Simulation summary

compound	space group	method	result
Sb3Te2S8	#12	r2SCAN+rVV10	formation enthalpy -0.06 eV/atom
ZrVCo	#74	r2SCAN	Bader volume averaged over Zr sites 14.5 Å^3; Bader volume averaged over V sites 13.3 Å^3; Bader volume averaged over Co sites 17.0 Å^3
Sr5Zn6	#65	r2SCAN	formation enthalpy -0.21 eV/atom
Ba4PdAu3	#25	r2SCAN	bulk modulus 33 GPa
Tb2Ni5C3	#127	r2SCAN	Q_LSP (−ε′/ε″) at 633 nm 0.21; solar absorptance αs (opaque) 49 %; visible light transmittance of a 10 nm film 37 %; spectral extent of optical hyperbolicity 0.00 eV; mean imaginary part of the interband dielectric function from 800 to 2500 nm 33
Y2Co2Zn	#15	r2SCAN	number of 4d electrons per yttrium atom in filled states 2.3; centre of gravity of the occupied Y 4d states with respect to the Fermi energy -1.91 eV; number of 3d electrons per cobalt atom in filled states 8.0; centre of gravity of the occupied Co 3d states with respect to the Fermi energy -1.72 eV; number of 3d electrons per zinc atom in filled states 9.9; centre of gravity of the occupied Zn 3d states with respect to the Fermi energy -7.10 eV
LiSc2TaN4	Fmm2	r2SCAN	hole effective mass along the a axis 0.62 m₀; mh* along c 0.64 m₀; m*h,b 41 m₀
KCmSe2	#166	r2SCAN+rVV10	centre of gravity of the occupied Se 4p states with respect to the top of the valence band -1.52 eV
Ba4Ge2Bi5	#10	r2SCAN+rVV10	cell volume per atom 35.5 Å³/atom
K4ScNp3O12	#12	r2SCAN+U	average net Bader charge per K atom 0.85 e; average net Bader charge per Sc atom 2.15 e; average net Bader charge per Np atom 2.79 e; average net Bader charge per O atom -1.16 e
BaMnIrO6	#149	r2SCAN+U	cell volume per atom 14.5 Å³/atom
HfTiPt2	#38	r2SCAN	DOS at the Fermi level 0.41 per eV per atom
ZrAl2Si	#63	r2SCAN	ε1 at 633 nm 1.1; optical dielectric constant (imaginary part, 633 nm) 45
K2Ag2Au	#71	r2SCAN	ρλ along the worst axis 43.8 ×10⁻¹⁶ Ω m²
BPN3H9	#14	r2SCAN+rVV10	average net Bader charge per B atom 1.71 e; average net Bader charge per P atom 2.27 e; average net Bader charge per N atom -1.60 e; average net Bader charge per H atom 0.09 e
Pd25Ge9	#147	r2SCAN	bulk modulus 170 GPa
La3Ag4In4	#71	r2SCAN	DOS at the Fermi level 0.67 per eV per atom
Mg2CoIr5B2	#127	r2SCAN	bulk modulus 237 GPa
Ho3Ni6Ga2	#229	r2SCAN	unsigned quadrupole coupling constant (QCC) of Ga 20.8 MHz; max. NQR freq. (Ga) 10.4 MHz
LiGaVO4	#12	HSE06	computed band gap 2.58 eV
SrNb3S6	#193	r2SCAN	average net Bader charge per Sr atom 1.58 e; average net Bader charge per Nb atom 1.62 e; average net Bader charge per S atom -1.07 e
Ni6GaTe2	#107	r2SCAN	ρλ along the worst axis 50.8 ×10⁻¹⁶ Ω m²
Ba2YSb2	#72	r2SCAN+rVV10	number of 5p electrons per barium atom in filled states 6.0; centre of gravity of the occupied Ba 5p states with respect to the Fermi energy -14.74 eV; number of 4d electrons per yttrium atom in filled states 2.2; number of 5s electrons per antimony atom in filled states 1.7; centre of gravity of the occupied Sb 5s states with respect to the Fermi energy -9.36 eV; number of 5p electrons per antimony atom in filled states 4.5
Cs3RbTl2F6	#12	r2SCAN	ΔE(VB1–VB2) 0.00 eV